Computed values

Compound  Symmetry  System  Theory  Remark  Result
NH2/NH-terminated amorphous Si3N4 (4.3 NH2/nm², 4.3 NH/nm²)  -  tricarbonyl(trimethylenemethane)ruthenium adsorbed on a full inhibitor layer of trichloro(propyl)silane (bound by Si(nPr)Cl3 + H* → SiC3H7Cl2* + HCl; 2.6 per nm²), 1.16 nm² supercell  transition-state theory on optB88-vdW//r2SCAN+rVV10  not checked against measurements; one patch of a glass that a learned potential made; the slab has a lower form; with estimated vibrations  Arrhenius activation energy of molecular desorption (250 °C) 0.72 eV; log10 of the rate constant of molecular desorption in s⁻¹ (150 °C) 9.0; log10 of the rate constant of molecular desorption in s⁻¹ (250 °C) 10.7; log10 of the rate constant of molecular desorption in s⁻¹ (350 °C) 11.8
gas-phase reaction PbH3 → PbH2 + H  -  -  a collision-limit estimate on ωB97M-V//PBE0-D3(BJ)  not checked against measurements  log10 of an upper bound on the high-pressure rate constant in s⁻¹ (200 °C) 0.8; log10 of an upper bound on the high-pressure rate constant in s⁻¹ (300 °C) 3.5; log10 of an upper bound on the high-pressure rate constant in s⁻¹ (400 °C) 5.3
additional H atom in a-Ta2N  -  ensemble average over cells, no zero-point contribution  PBEsol on rescaled r2SCAN geometries  not checked against measurements; for H in metallic glasses such barriers are mostly above the measured ones; a learned potential made the glass  activation energy of permeation (per atom, from H2 gas) 0.09 eV; activation energy of diffusion 0.79 eV
ordered Hf0.5Zr0.5O2  Cmmm  Si_i  G0W0@r2SCAN + r2SCAN relaxation energies  a lower state may be missing; the host's gap may be too narrow; not converged with the cell's size; not checked against measurements  transition level above valence band (-2/-4) 4.82 eV
Zn interstitial in a-SiO2  -  Fermi level in the centre of the gap  r2SCAN+rVV10 on r2SCAN geometries  not checked against measurements; a learned potential made the glass; no lower charge was tried  most stable charge state 0.00 e
hexagonal boron nitride  -  Se_N  hybrid DFT (HSE06)  this method missed its lab check on levels  emission width at 300 K (hole capture at charge 0) 0.58 eV
wurtzite zinc oxide  -  N_O, charge +2, spin 1/2, about Cs symmetry, nucleus: O with 1 N at 1.36 Å and 1 Zn at 2.00 Å, 1.36 Å from the atom with the most spin  r2SCAN on HSE06 geometries  this charge is never the stable one; in a test radical the isotropic part was over 25% off the all-electron value  isotropic ¹⁷O hyperfine coupling a -50.3 MHz; axial ¹⁷O hyperfine coupling b (A∥ = a + 2b) -57.2 MHz
H-covered Si0.5Ge0.5(001)-2×1, strained to the lattice of Si (−2.0%)  -  reaction GeH4(g) + H* → GeH3* + H2(g) (exchange with a surface group; the molecule's Ge atom gives one of its own H atoms to the leaving group, and takes the surface's) at a surface Si atom, 2.36 nm² cell  ωB97M-V//r2SCAN+rVV10 with a CCSD(T) cluster correction  not checked against measurements; a lower path may exist; one random arrangement of the alloy  activation barrier (from the adsorbed state) 2.23 eV; transition-state energy (relative to the separated reactants) 1.96 eV; reverse barrier (from the adsorbed products) 2.31 eV; overall barrier (largest rise from any state to a later one, desorption included) 2.23 eV
the gas-phase dissociative ionization e⁻ + TiFCl2 → TiCl2 + F⁺ + 2 e⁻  -  -  PBE0-D3(BJ)//ωB97X-D3(BJ)  not checked against measurements  thermochemical threshold energy at 0 K 23.38 eV
dissociative electron attachment to gas-phase FeOF yielding FeO⁻ + F  -  -  B2GP-PLYP-D3(BJ)//ωB97X-D3(BJ)  not checked against measurements; a ground state's spin is unsure  thermochemical threshold energy at 0 K 3.76 eV
clean NiSi(010) (Pnma setting, b the shortest axis)  -  surface Ni atom (bonded to H and 4 Si; 0.1 Å above the adsorbate-free surface's top heavy atom) beside intact adsorbed SiH3Cl, θ = 0.89 nm⁻²  PBEsol ΔSCF on r2SCAN+rVV10 geometries  its lab check passed, but had no case like this; the thin slab distorts; the surface is metastable, as it has a lower form; partly dissociated, with a bond stretched by over 18%; at best metastable, as a reacted form is lower  core-level Ni 2p3/2 binding-energy shift (relative to the substrate's own line) -0.78 eV
Gd-substituted wurtzite AlN (33.3% cation-site substitution)  -  (0001) film, -1% epitaxial strain, one Al32Gd16N48 SQS supercell  r2SCAN+rVV10  -  mean Born effective charge of Al (perpendicular to c) 2.63 e; mean Born effective charge of Al (along c) 2.74 e; mean Born effective charge of Gd (perpendicular to c) 3.23 e; mean Born effective charge of Gd (along c) 3.35 e; mean Born effective charge of N (perpendicular to c) -2.83 e; mean Born effective charge of N (along c) -2.94 e
carbon-doped oxide (SiCOH) with one CH3 for every three Si (amorphous Si30C10O55H30 model)  -  one Ne atom, static geometry at the minimum-energy site of one simulation cell, centre 2.94 Å from the closest atom of the guest-free glass, closest contact Ne···H = 2.95 Å  r2SCAN+rVV10  the glass is a bond-switching model  harmonic wavenumber of the guest with the glass held still (highest mode) 70 cm-1; harmonic wavenumber of the guest with the glass held still (2nd highest mode) 50 cm-1; harmonic wavenumber of the guest with the glass held still (3rd highest mode) 40 cm-1
bare TiO2 rutile (110) surface  -  surface Ti atom (bonded to 5 O, and to N of the adsorbate; 1.1 Å below the adsorbate-free surface's top heavy atom) beside the adsorbed product of the step Hf(NMe2)4 → Hf(NMe2)3* + NMe2*, θ = 0.87 nm⁻²  r2SCAN ΔSCF on r2SCAN+rVV10 geometries  its lab check passed, but had no case like this; its calibration, in a metal, may not carry over; the product may have lower forms; less sure, as electrons probably drifted into a level that the hole pulls down; less sure for a transition metal in a compound  core-level Ti 2p3/2 binding energy (from the vacuum level of the adsorbate-free surface, calibrated to one measured line) 463.70 eV
non-crystalline Ga-Zn oxide of metal composition Ga:Zn = 1:5  -  O atom (of a hydroxyl; neighbours Zn at 2.00 Å (which has 4 O), Zn at 2.11 Å (4 O), Zn at 2.14 Å (4 O); H at 0.972 Å; 0.97 Å from the defect) at interstitial H (charge +1; as a hydroxyl; nearest metals Zn at 2.4 Å, Zn at 2.5 Å, Zn at 2.5 Å, Zn at 2.6 Å and Zn at 2.6 Å)  DFT (r2SCAN)  such values missed their lab check; a learned potential made the glass  quadrupole coupling C_Q of ¹⁷O -6.54 MHz; field-gradient asymmetry η 0.12
the reaction cyclo[C(CH3)(O)CHCHCHCH]* → (MeCp)* + O* on Ru(0001)  -  -  rev-vdW-DF2  -  C-O distance in the transition state (breaking bond) 1.79 Å; magnitude of the transition state's imaginary frequency (rigid slab) 385 cm-1; net Bader charge on the adsorbate in the transition state -0.94 e; zero-point correction to the forward barrier -0.05 eV
acac* + H2O* → Hacac* + OH* on Mo(321)  -  Hacac: acetylacetone (enol), acac: acetylacetonate  harmonic transition-state theory on RPBE//rev-vdW-DF2  -  log10 of the forward rate constant in s⁻¹ (200 °C, per site at unit coverages) 6.8; log10 of the forward rate constant in s⁻¹ (300 °C, per site at unit coverages) 7.7; log10 of the forward rate constant in s⁻¹ (400 °C, per site at unit coverages) 8.3; log10 of the backward rate constant in s⁻¹ (300 °C, per site at unit coverages) 2.6
non-crystalline Ga-Zn oxide of metal composition Ga:Zn = 1:1  -  Ga atom (bonded to 4 O; to 5 O without the defect; 3.67 Å from the defect) at interstitial H (charge +1; as a hydroxyl; nearest metals Zn at 2.4 Å, Zn at 2.4 Å, Zn at 2.5 Å, Ga at 2.6 Å and Ga at 2.7 Å)  DFT (r2SCAN)  not checked against measurements; a learned potential made the glass; includes a lasting rearrangement of the glass; without the cell's charged background, about 0.2 eV higher per unit of positive charge; with the core hole its sign may differ  initial-state Ga 1s binding-energy shift (relative to its element's mean in the defect-free film) -0.16 eV; initial-state Ga 1s binding-energy shift (relative to the same atom without the defect) 0.24 eV
free-standing (101) slab of polar orthorhombic (Pca21) ZrO2 with 8 cation layers  -  spontaneous polarization along c, positive termination gains 1 Cl⁻ and negative termination gains 1 H⁺, both per 37 Å²  one-shot HSE06 on r2SCAN+rVV10 orbitals and geometries  not checked against measurements; sensitive to the arrangement of H; the k-mesh can miss a band edge  ionisation energy (polarization's positive face) 7.95 eV; ionisation energy (polarization's negative face) 6.80 eV; electron affinity (polarization's positive face) 2.74 eV; electron affinity (polarization's negative face) 1.60 eV; theoretical band gap (counting any surface states) 5.21 eV
Ge dangling bond back-bonded to two Ge and one O near the GeO2/Ge(001) interface  -  0.9 Å into the Ge from interface 1, total charge 0, reaction: Ge-H → H in one of that atom's back bonds  r2SCAN + harmonic transition-state theory  one path at one site in one model; only H's modes are counted; no tunnelling; not checked against measurements  kinetic isotope effect on the forward rate, hydrogen over deuterium (at 125 °C) 1.8; kinetic isotope effect on the forward rate, hydrogen over deuterium (at 400 °C) 1.6; kinetic isotope effect on the reverse rate, hydrogen over deuterium (at 125 °C) 1.4; kinetic isotope effect on the reverse rate, hydrogen over deuterium (at 400 °C) 1.4
amorphous mixed oxide of indium, gallium and zinc in the atomic proportions 2:3:1  -  O atom (bonded to 3 Ga and 1 Zn; 3.54 Å from the defect) at an O vacancy holding one H (charge +1; as H on metal; the missing O was bonded to 1 In and 2 Ga; nearest metals Ga at 1.7 Å, In at 2.0 Å, Ga at 2.8 Å, Ga at 2.9 Å and Ga at 3.3 Å)  DFT (r2SCAN)  not checked against measurements; a learned potential made the glass; without the cell's charged background, about 0.2 eV higher per unit of positive charge; with the core hole its sign may differ  initial-state O 1s binding-energy shift (relative to its element's mean in the defect-free film) 0.14 eV; initial-state O 1s binding-energy shift (relative to the same atom without the defect) -0.24 eV
bare Cu(111) slab  -  tetrakis(dimethylamido)hafnium adsorbed on a full inhibitor layer of iodoethane (bound by EtI → C2H5* + I*; 2.7 per nm²), less one molecule per cell,, 1.48 nm² supercell  transition-state theory on r2SCAN+rVV10  not checked against measurements; with estimated vibrations  Arrhenius activation energy of molecular desorption (250 °C) 0.98 eV; log10 of the prefactor of molecular desorption in s⁻¹ (250 °C) 19.1; log10 of the rate constant of molecular desorption in s⁻¹ (150 °C) 7.3; log10 of the rate constant of molecular desorption in s⁻¹ (250 °C) 9.6; log10 of the rate constant of molecular desorption in s⁻¹ (350 °C) 11.1
ZrCl4 on dehydrated amorphous SiO2 with strained, exposed Si and 1.4 free OH/nm²  -  non-dissociative adsorption, θ = 0.69 nm⁻²  ωB97M-V//r2SCAN+rVV10  the same calculation in r2SCAN+rVV10 missed its lab check; one small patch, and a learned potential made the glass; the surface is metastable, as it has a lower form; at best metastable, as a reacted form is lower in r2SCAN+rVV10  adsorption energy (negative if bound) -1.16 eV
the gas-phase reaction BiMe2(NH2) → BiMe2 + NH2  -  -  ωB97M(2)//PBE0-D3(BJ)  not checked against measurements  bond dissociation enthalpy at 298 K 239.8 kJ/mol